First-principles data

β-quartz GeO2 (space group P6222) / rigid-ion Morse (force field) / structural energy difference relative to the P3221 form: 0.40 meV atom⁻¹
SiO2 (space group P6_222) / DFT (r2SCAN) (remark: doubtful: it includes the strain energy of another functional's geometry) / structural energy difference relative to the P3221 form: 9.64 meV atom⁻¹